Computed values

Q: What does SevenNet-0 (machine-learned potential) give for As substituting for C (As_C) in 3C-GeC (substituted fraction x = 1/16)?
A: The substitutional energy is 0.78 eV.

Q: What does PBE+D3(BJ) give for N substituting for C (N_C) (site 5 of 5) in C5Si [P3m1, trigonal] (+0.75% biaxial strain in the (0001) plane (cubic {111}), 1 in 45 substituted) (remark: doubtful: it includes the strain energy of another functional's geometry)?
A: The substitutional energy is 2.34 eV.

Task: estimate the PBEsol result for Pb substituting for Al in Al4As3P [P-43m] (1 in 16) (remark: doubtful: it includes the strain energy of another functional's geometry).
Answer: substitutional energy 2.12 eV

Q: What does r2SCAN+D3(BJ) give for Cd substituting for Ga (Cd_Ga) in GaBP2 [R3m, rhombohedral] (substituted fraction x = 1/7)?
A: The substitutional energy is 2.01 eV.

Task: estimate the PET-MAD-S 1.6 (machine-learned potential) result for Ta substituting for Re in ReO3 [P6322] (under +1.5% of biaxial strain in the (0001) plane, 1 in 6).
Answer: substitutional energy -4.07 eV

Task: estimate the revTPSS result for Al substituting for C in LiC [Immm] (under -1.5% of biaxial strain in the (100) plane, 1 in 16) (remark: doubtful: it includes the strain energy of another functional's geometry).
Answer: substitutional energy 3.79 eV

Task: estimate the r2SCAN+D3(BJ) result for Cl substituting for Se (Cl_Se) (site 2 of 4) in WSSe [P3m1, trigonal] (substituted fraction x = 1/12) (remark: doubtful: it includes the strain energy of another functional's geometry).
Answer: substitutional energy 1.03 eV

Q: What does PBEsol give for Sb substituting for Se (Sb_Se) in rock-salt MgSe (substituted fraction x = 1/16)?
A: The substitutional energy is 3.36 eV.

Q: What does PBE+D3 give for Se substituting for S (Se_S) (site 2 of 3) in Li2CdSnS4 [Pmn21, orthorhombic] (substituted fraction x = 1/16) (remark: doubtful: it includes the strain energy of another functional's geometry)?
A: The substitutional energy is 0.30 eV.

Q: What does PET-OMat-S (machine-learned potential) give for Ge substituting for In (Ge_In) in InBP2 [R3m, rhombohedral] (substituted fraction x = 1/7)?
A: The substitutional energy is -0.38 eV.

Task: estimate the PBE result for Pb substituting for Cu (Pb_Cu) in chalcopyrite CuGaSe2 ((001)-oriented, in-plane biaxial strain of -1.6%, 1 of 8 sites doped) (remark: doubtful: it includes the strain energy of another functional's geometry).
Answer: substitutional energy 1.84 eV

Q: What does PET-OMat-S (machine-learned potential) give for Ta substituting for Sn (Ta_Sn) in ZnSnO3 [R3c, rhombohedral] (substituted fraction x = 1/8)?
A: The substitutional energy is -3.91 eV.

Task: estimate the PBE result for Na substituting for Ca (Na_Ca) in CaGe2 [P-3m1, trigonal] (substituted fraction x = 1/9) (remark: doubtful).
Answer: substitutional energy 0.90 eV

Q: What does PBE+D3(BJ) give for Pb substituting for Sb (Pb_Sb) in SbI4 [Imma, orthorhombic] (substituted fraction x = 1/6)?
A: The substitutional energy is -0.46 eV.

Task: estimate the PBEsol result for Ga substituting for Si (Ga_Si) in a sheet of Si2CO2 (substituted fraction x = 1/8).
Answer: substitutional energy 3.09 eV

Q: What does WC give for Hg substituting for Cu (Hg_Cu) (4-fold site) in Cu4SnAs10 [R3m, rhombohedral] (substituted fraction x = 1/8) (remark: doubtful: it includes the strain energy of another functional's geometry)?
A: The substitutional energy is 0.99 eV.

Q: What does BLYP give for In substituting for Si (In_Si) (next to 2 Ge and 2 Si) in ordered Si0.5Ge0.5 [I-4m2, tetragonal] (substituted fraction x = 1/15) (remark: doubtful: it includes the strain energy of another functional's geometry)?
A: The substitutional energy is 0.85 eV.

Q: What does PBEsol give for Ag substituting for Mg (Ag_Mg) (site 1 of 3) in Mg3PAs [Pm, monoclinic] (substituted fraction x = 1/18)?
A: The substitutional energy is 1.52 eV.

Task: estimate the MACE-MPA-0 (machine-learned potential) result for Ge substituting for Ga (Ge_Ga) in LiPdGa2 [Fm-3m, cubic] (substituted fraction x = 1/16).
Answer: substitutional energy 0.42 eV

Q: What does PBE give for Zr substituting for Ta (Zr_Ta) in ordered Ta0.5Nb0.5N [Imm2, orthorhombic] (substituted fraction x = 1/9)?
A: The substitutional energy is -0.24 eV.

Q: What does SevenNet-l3i5 (machine-learned potential) give for F substituting for O (site 5 of 5) in GeSiO4 [C2] (1 in 24)?
A: The substitutional energy is 1.32 eV.

Task: estimate the PBEsol result for Sn substituting for Mo (site 1 of 2) in MoN [P63/mmc] (1 in 16).
Answer: substitutional energy 4.29 eV

Task: estimate the MACE-MPA-0 (machine-learned potential) result for Si substituting for As (Si_As) (site 1 of 2) in TiP-type ZrAs [P63/mmc, hexagonal] (substituted fraction x = 1/16).
Answer: substitutional energy 0.69 eV

Q: What does MACE-MPA-0 (machine-learned potential) give for Bi substituting for Ti (Bi_Ti) (site 1 of 3) in Ti3NbCN3 [R3m, rhombohedral] (substituted fraction x = 1/12)?
A: The substitutional energy is 8.42 eV.

Q: What does SevenNet-0 (machine-learned potential) give for Pb substituting for Ga (Pb_Ga) in B2 NiGa (substituted fraction x = 1/16)?
A: The substitutional energy is 2.00 eV.

Task: estimate the PET-OMat-S (machine-learned potential) result for Sc substituting for Ba (Sc_Ba) in Ba2ZrSnO6 [P4/mmm, tetragonal] (substituted fraction x = 1/6).
Answer: substitutional energy 1.04 eV

Q: What does PBEsol give for O substituting for N (next to 1 Ga and 5 Sc) in Sc3InGa2N6 [Cm] (1 in 12)?
A: The substitutional energy is -2.28 eV.

Q: What does AM05 give for Ir substituting for Ru in RuNiAgAl2 [I4mm] (1 in 5) (remark: doubtful: it includes the strain energy of another functional's geometry)?
A: The substitutional energy is -0.81 eV.

Q: What does PBEsol give for Sb substituting for Cd in CdZn3SO3 [Pm] (under +1.5% of biaxial strain in the (001) plane (on the ordered crystal's own axes), 1 in 4)?
A: The substitutional energy is 1.05 eV.

Q: What does MACE-MPA-0 (machine-learned potential) give for In substituting for Sn (site 1 of 2) in PdAuSn8 [C2] (1 in 24)?
A: The substitutional energy is -0.06 eV.

Q: What does LDA give for B substituting for C (B_C) (next to 4 Ti and 2 W) in WTi5C6 [P-1, triclinic] (substituted fraction x = 1/18)?
A: The substitutional energy is 0.44 eV.

Q: What does r²SCAN give for P substituting for Te in antifluorite Rb2Te [Fm-3m] (1 in 8)?
A: The substitutional energy is 3.44 eV.